cubic Rb$_2$Se, 2 GPa by PBE → computed lowest direct band-gap energy E$_{dir}$ 2.447 eV